First-principles data

According to r2SCAN, In2VO4(PO4) in Amm2 has a magnetization M of 0.0 Bohr magnetons per atom. According to r2SCAN, Hf3Pt2CuInGe2 in P3m1 has a magnetization M of 0.0 Bohr magnetons per atom. According to r2SCAN, lanthanum yttrium gold oxide (LaY2AuO6) in P-1 has a magnetization M of 0.0 Bohr magnetons per atom. According to r²SCAN+U+rVV10, GdTi16Ge15O47N in P1 (remark: the magnetic order is undecided) has a magnetization M of 0.1 Bohr magnetons per atom. According to r2SCAN, the Dy-Co-Sn compound DyCoSn in Pnma (remark: 4f moments left out) has a magnetization M of 0.0 Bohr magnetons per atom. According to r²SCAN+rVV10, titanium niobium silicide (TiNbSi4) in F222 has a magnetization M of 0.0 Bohr magnetons per atom. According to HSE06, Bi3Cu(PO4)3Cl in P21/m has a magnetization M of 0.0 Bohr magnetons per atom. According to r2SCAN, cerium tantalum carbide (Ce2Ta4C5) in C2/m has a magnetization M of 0.0 Bohr magnetons per atom.